Computed values

According to WC, wolframite-type gallium orthoniobate has an effective mass of electrons of 1.05 mₑ.

According to DFT (LDA), barium calcium oxide (BaCa₄O₅) (C2/m, no. 12) has an effective mass of electrons of 0.53 mₑ.

At the DFT-PBEsol level, SrLiN (I4mm) shows an effective mass of electrons of 0.23 mₑ.

According to DFT-PBEsol, Zn₅S₃SeTe (R3m, no. 160) (remark: doubtful: the gap is so narrow that the bands may be inverted) has an effective mass of electrons of 0.11 mₑ.

According to vdW-DF3-opt1, KRbSiF2Cl4 (Cm) has an effective mass of electrons of 0.60 mₑ.

At the DFT-r2SCAN level, YTaO4 (Cmc21) (remark: doubtful) shows an effective mass of electrons of 1.59 mₑ.

At the DFT-HSE06 level, magnesium aluminum indium selenide (Mg₂AlIn₃Se₈) (R3̄m, no. 166) shows an effective mass of electrons of 0.34 mₑ.

At the DFT (LDA) level, indium aluminum selenide (InAlSe₂) (Cc, no. 9) shows an effective mass of electrons of 0.25 mₑ.

At the DFT-PBEsol level, sodium silver titanium fluoride (Na₂AgTiF₇) (Cm, no. 8) (remark: doubtful) shows an effective mass of electrons of 2.90 mₑ.

According to rev-vdW-DF2, magnesium aluminum selenide (MgAl₂Se₄) (I4̄2m, no. 121) has an effective mass of electrons of 0.18 mₑ.

At the EV93 level, GaWO4F (P4/nmm) shows an effective mass of electrons of 1.44 mₑ.

At the EV93 level, Ba₄SbBr₅ (Immm, no. 71) shows an effective mass of electrons of 0.52 mₑ.

At the DFT-r2SCAN level, magnesium aluminum telluride (MgAl₂Te₄) (P4̄2m, no. 111) (remark: doubtful) shows an effective mass of electrons of 0.23 mₑ.

At the r2SCAN+D3(BJ)-ATM level, LiSbF6 (Fm-3m) shows an effective mass of electrons of 0.99 mₑ.

According to SCAN+rVV10, indium titanium fluoride (In₂TiF₆) (C2/m, no. 12) has an effective mass of electrons of 1.60 mₑ.

At the DFT-r2SCAN level, magnesium mercury zinc sulfide (Mg₂HgZn₃S₆) (P3m1, no. 156) shows an effective mass of electrons of 0.22 mₑ.